First-principles data

compound  symmetry  method  density of states within about 0.2 eV of the Fermi energy [states/eV per atom]  spin polarisation of the electronic states near the Fermi level [%]  maximum local spin moment [μB]
Eu4Sb2O  #139  WC  0.933  98.42  6.763